Computed values

r²SCAN gives the Ti-Mo-Sn compound Ti2MoSn (Fm-3m) a net magnetic moment of 0.00 μB/atom. r2SCAN+rVV10 gives TlC19F5 (P3) a net magnetic moment of 0.00 μB/atom. r²SCAN gives CrSeI (Pmmn) (remark: the magnetic order is undecided) a net magnetic moment of 1.00 μB/atom. a fit to the RPA's screening (on r2SCAN's bands) gives lithium zinc tin antimonide (Li5ZnSnSb) (R3m) an inverse range of the screening of 1.14 Å⁻¹. r²SCAN gives Heusler Co2TiSn (Fm-3m) a shear modulus of 92 GPa and a Young's modulus of 234 GPa. r²SCAN predicts that sodium rhodium hydride (Na3RhH4) (Cmcm) has a net magnetic moment of 0.00 μB/atom. r2SCAN+U predicts that CrSbO3 (R3m) has a largest atomic moment of 2.38 μB, a magnetisation of 0.00 T and a lead of parallel spins over the best other order of -6 meV per magnetic atom. r²SCAN gives K2Sr2Mo3O12 (P1) a computed least direct gap of 4.67 eV.